Compound, Symmetry, Case, Functional, Remark, Result
InGaAlAs3, Imm2, "(010)-oriented surface, slab thickness = 6.2 Å", PBE, -, surface energy 0.60 J/m2
CdHgZnTe3, Imm2, "(010)-oriented surface, slab thickness = 6.9 Å", PBE, -, mean distance to the nearest neighbour 2.743 Å; distance between the film's outermost nuclei 5.039 Å; shortest distance between two atoms 2.637 Å
BaAgAs, P63/mmc, "(11-20)-oriented surface, slab thickness = 6.8 Å", LDA, -, surface energy 0.96 J/m2
TlBiSeTe, R3m, "Sb substituting for Te, 1 in 7", revPBE, -, calculated widest gap near the Fermi level 0.311 eV; calculated gap between filled and empty levels 0.000 eV
Sr2AuC, -, "(001)-oriented slab, ≈10-Å-thick layer", r²SCAN+D3(BJ), -, density of states within about 0.2 eV of the Fermi level 0.865 states/eV per atom
SnBiSbTe4, R3m, -, SCAN, doubtful: it includes the strain energy of another functional's geometry, formation energy -0.15 eV/atom
SnC7, P-43m, "Al_Sn, sublattice concentration 1/4", PBE, -, substitution energy -4.05 eV
In3P2Sb, I-4m2, "(100)-oriented surface, slab thickness = 8.6 Å", PW91, -, ionization potential 4.72 eV
Mg2SnGeO6, R3, "neutral Mg vacancy (site 1 of 2), 40-atom cell", PBE, -, net spin moment of the cell 2 μB; largest spin moment on one atom 0.267 μB
trigermanium tetranitride (Ge3N4), -, "(0001)-oriented slab, thickness of about 8 Å, with substitution of the outermost N by P", PBE0@PBE, -, calculated smallest direct gap 2.807 eV
Sn3S3TeSe2, -, sheet, PBEsol, doubtful: it includes the strain energy of another functional's geometry, energy of mixing from SnSSe and SnSTe as such sheets -1.099 meV/atom
NbS2, P-3m1, "sheet, 1 layer", PBE+D2, -, density of states within about 0.2 eV of the Fermi level 0.595 states/eV per atom